DFT results

[hybrid DFT (HSE06)] Mg2HgTe3 in Cc: calculated Eg = 2.0 eV